Computed values

We ran hybrid DFT (HSE06) on P on the O site in α-Al2O3 (+5 charge state, P relaxes to an interstitial-like position next to the vacated site) and found that its distance r(P–O) to the 2 nearest O atoms adjacent to P or to its site before relaxation is 1.53 Å, its k_stretch(P–O) for the 2 nearest O neighbouring P or its starting site is 37.5 eV/Å², its distance r(P–Al) to the 2 nearest Al atoms adjacent to P or to its site before relaxation is 2.90 Å, its k_stretch(P–Al) for the 2 nearest Al neighbouring P or its starting site is 2.4 eV/Å², its P–Al distance (3rd to 4th nearest Al among the neighbors of P and of its initial site) is 2.94 Å and its radial force constant for the 3rd to 4th shortest P–Al contacts (counting Al atoms neighbouring P or its unrelaxed site) is 3.5 eV/Å². We ran DFT (PBEsol) on P on the Mg site in B1 MgO (charge state +3) and found that its P-O bond length (6 nearest O atoms) is 1.77 Å and its P–O bond-stretching stiffness for each of the 6 O atoms closest to P is 2.7 eV/Å². When P on the In site in GaInZnO4 (space group R3m, #160) (modeled as ordered, charge state q = +2) is calculated with DFT (PBEsol) (remark: its small supercell probably lowers the symmetry), the P-O bond length (2 nearest O atoms) is 1.78 Å, the P–O bond-stretching stiffness for each of the 2 O atoms closest to P is 1.6 eV/Å², the 3rd to 4th shortest P–O interatomic distance is 1.79 Å, the k_stretch(P–O) for the 3rd–4th nearest O is 1.3 eV/Å², the P–O distance (5th nearest O atom) is 1.80 Å and the spring constant along the line from phosphorus to the 5th closest oxygen atom is 0.8 eV/Å².